{"formula": "Ba1 Pt1", "sg": "P63/mmc, no. 194", "case": "(10-10) facet", "xc": "RPA, on RPBE's structures", "E_ads(H) from the RPA [eV]": -0.44}
{"formula": "Ge4 Pd3", "sg": "R-3m, no. 166", "case": "(11-20) facet", "xc": "RPA, on RPBE's structures", "E_ads(H) from the RPA [eV]": -0.03}
{"formula": "Al2 Hf3 Pd3", "sg": "P63/mcm, no. 193", "case": "(10-10) facet", "xc": "RPA, on RPBE's structures", "E_ads(H) from the RPA [eV]": -0.44, "CO adsorption energy (RPA) [eV]": -1.32, "RPA adsorption energy of H relative to that of CO [eV]": 0.87}
{"formula": "VPd6Au", "sg": "P4/mmm", "case": "(001) surface", "xc": "RPA, on RPBE's structures", "E_ads(H) from the RPA [eV]": -0.32, "CO adsorption energy (RPA) [eV]": -0.91, "RPA adsorption energy of H relative to that of CO [eV]": 0.59}
{"formula": "Nb3 Pd1", "sg": "Cmmm, no. 65", "case": "(001) facet", "xc": "RPA, on RPBE's structures", "E_ads(H) from the RPA [eV]": -0.84, "CO adsorption energy (RPA) [eV]": -1.93, "RPA adsorption energy of H relative to that of CO [eV]": 1.09}
{"formula": "Pd5Cu2Sb", "sg": "I4/mmm", "case": "(001) surface", "xc": "RPA, on RPBE's structures", "E_ads(H) from the RPA [eV]": -0.56, "CO adsorption energy (RPA) [eV]": -1.45, "RPA adsorption energy of H relative to that of CO [eV]": 0.90}
{"formula": "Ca3 In1 O1", "sg": "Pm-3m, no. 221", "case": "(100) facet, sites: 1", "xc": "RPA, on RPBE's structures", "E_ads(H) from the RPA [eV]": -0.72}
{"formula": "As1 Ge1 Ni5", "sg": "P4/mmm, no. 123", "case": "(001) facet, sites: 1", "xc": "RPA, on RPBE's structures", "E_ads(H) from the RPA [eV]": -0.62, "E_ads(N) from the RPA [eV]": -0.45, "RPA adsorption energy difference ΔE_H* − ΔE_N* [eV]": -0.17}
{"formula": "chalcopyrite ZnGeP2", "sg": "I-42d", "case": "(110) surface, sites: 1", "xc": "the study of adsorption in the RPA (on RPBE's orbitals and r²SCAN+rVV10's structures)", "E_ads(H) from the RPA [eV]": -0.07}
{"formula": "Cu1 Rh1 Sr2", "sg": "R3m, no. 160", "case": "(0001) facet", "xc": "RPA, on RPBE's structures", "E_ads(H) from the RPA [eV]": -0.50}
{"formula": "FeGaAl", "sg": "P4/nmm", "case": "(001) surface, sites: 1", "xc": "RPA, on RPBE's structures", "E_ads(H) from the RPA [eV]": -0.42}
{"formula": "SrPdSn3", "sg": "I4mm", "case": "(112) surface, sites: 1", "xc": "RPA, on RPBE's structures", "E_ads(H) from the RPA [eV]": 0.17, "E_ads(S) from the RPA [eV]": -1.11, "RPA adsorption energy difference ΔE_H* − ΔE_S* [eV]": 1.28}
{"formula": "Ta2NbC2", "sg": "R-3m", "case": "(0001) surface, sites: 1", "xc": "RPA, on RPBE's structures", "E_ads(H) from the RPA [eV]": -1.09}
{"formula": "WC-type ZrSe", "case": "(10-10) facet, sites: 1", "xc": "RPA, on RPBE's structures", "E_ads(H) from the RPA [eV]": -1.03}
{"formula": "Mo1 Pd3", "sg": "R-3m, no. 166", "case": "(0001) facet", "xc": "RPA, on RPBE's structures", "E_ads(H) from the RPA [eV]": -0.50, "CO adsorption energy (RPA) [eV]": -1.34, "RPA adsorption energy of H relative to that of CO [eV]": 0.83}
{"formula": "RuO2", "sg": "P42/mnm", "case": "(110) surface, sites: 1", "xc": "RPA, on RPBE's structures", "E_ads(H) from the RPA [eV]": -1.22}
{"formula": "B6 Hf2 Y1", "sg": "P6/mmm, no. 191", "case": "(0001) facet, sites: 1", "xc": "RPA, on RPBE's structures", "E_ads(H) from the RPA [eV]": -1.18}
{"formula": "ordered Ta0.5Nb0.5C", "sg": "R-3m, no. 166", "case": "(10-14) facet, sites: 1", "xc": "RPA, on RPBE's structures", "E_ads(H) from the RPA [eV]": 0.14}
{"formula": "ordered Sr0.5Ca0.5Sn", "sg": "Pmma, no. 51", "case": "(100) facet, sites: 1", "xc": "RPA, on RPBE's structures", "E_ads(H) from the RPA [eV]": -0.22}
{"formula": "Cu1 Pt6 Sn1", "sg": "Fm-3m, no. 225", "case": "(111) facet", "xc": "RPA, on RPBE's structures", "E_ads(H) from the RPA [eV]": -0.55, "CO adsorption energy (RPA) [eV]": -1.49, "RPA adsorption energy of H relative to that of CO [eV]": 0.95}
{"formula": "L12 FePd3", "sg": "Pm-3m, no. 221", "case": "(111) facet", "xc": "RPA, on RPBE's structures", "E_ads(H) from the RPA [eV]": -0.50}
{"formula": "Bi1 Hf2", "sg": "I4/mmm, no. 139", "case": "(001) facet, sites: 1", "xc": "RPA, on RPBE's structures", "remark": "relaxed again to a volume 8% larger than its try's", "E_ads(H) from the RPA [eV]": 0.05, "E_ads(Cl) from the RPA [eV]": -2.02, "RPA adsorption energy difference ΔE_H* − ΔE_Cl* [eV]": 2.07}
{"formula": "CrB-type NbB", "case": "(010) facet, sites: 1", "xc": "RPA, on RPBE's structures", "E_ads(H) from the RPA [eV]": -0.86, "E_ads(N) from the RPA [eV]": -2.60, "RPA adsorption energy difference ΔE_H* − ΔE_N* [eV]": 1.74}
{"formula": "Pd3 Te8", "sg": "R-3, no. 148", "case": "(10-11) facet, sites: 1", "xc": "RPA, on RPBE's structures", "E_ads(H) from the RPA [eV]": 0.41}